DFT results

Rb2Ra2S2O (space group Cm) by DFT-PBEsol => electron effective mass m* 0.36 m₀
ScZn2SbS3O3 (space group P1) by r²SCAN+rVV10 => electron effective mass m* 1.03 m₀
MgSc2SiO6 (space group R-3) by BEEF-vdW => electron effective mass m* 1.98 m₀
NaGeAs (space group R3m) by N12 => electron effective mass m* 0.25 m₀